Simulation summary

Crystal	System	Theory	Remark	E_ads for reactive adsorption from the gas phase (negative if exothermic) [eV]
NH2 adsorbed on amorphous SiO2 with 2.1 OSiMe3 and 2.1 OH per nm²	coverage 0.69 per nm², reacted: its N on 1 Si, CH3 came loose from the slab, and in the surface 1 Si-C bond opened	rev-vdW-DF2//r²SCAN+rVV10	not checked against measurements; one small patch, and a learned potential made the glass; the surface is metastable, as it has a lower form; other products may be lower	-0.93
N2O adsorbed on Si(110), with one H on each top Si atom	coverage 0.80 per nm², reacted: split into N2 (unbound) and O (on Si), 1 N-O bond opened	RPBE-D3//r²SCAN+rVV10	not checked against measurements; other products may be lower	-3.46